- orthorhombic In₂PaVO₈ in Cmmm: DFT (r2SCAN) atomic volume 12.6 Å^3/atom
- hexagonal SrPd₄Zn₆ in P6̄m2: DFT (r2SCAN) resistivity–mean free path product along the worst axis 12.3 ×10⁻¹⁶ Ω m²